r2SCAN+rVV10 predicts that a (100)-oriented surface of monoclinic ZrS2 in #11 (thickness t = 19.2 Å) has a conduction band minimum below the vacuum level of 4.91 eV. DFT-PBEsol gives a (11-20)-oriented surface of rhombohedral CaHgBr2 in #166 (thickness t = 10.4 Å) a conduction band minimum below the vacuum level of 2.73 eV.